First-principles data

Q: What does r2SCAN give for Mg2NaKSi4O10F2 (space group C2/m, monoclinic) (uniaxial strain ε = -1.5% along [100])?
A: The longest Si–X distance (X = first-shell neighbor) is 1.645 Å and the ⟨ε⊥⟩ is 0.375 %.

Q: What does r2SCAN give for Sn3Si2 (space group Imm2, orthorhombic)?
A: The longest Si–X distance (X = first-shell neighbor) is 2.627 Å.

Task: estimate the r2SCAN result for β-ZrSi (+2% equibiaxial strain in (010)).
Answer: longest Si–X distance (X = first-shell neighbor) 2.914 Å and strain component in the direction normal to (010) -0.801 %

Task: estimate the HSE06+D3 result for SiSSe (space group C2/m, monoclinic) (at 3 GPa).
Answer: longest Si–X distance (X = first-shell neighbor) 2.256 Å and volumetric strain -17.48 %